SevenNet-0 (machine-learned potential) predicts that Ba$_{3}$B$_{2}$Hf$_{3}$O$_{12}$ [P-62m, #189] (remark: without LO-TO splitting) has a maximum zone-center phonon frequency (no LO-TO splitting) of 1310 cm-1.

MACE-MPA-0 (machine-learned potential) gives AgLi$_{5}$Sb$_{2}$O$_{8}$ [P-4, #81] a compression modulus of 54 GPa.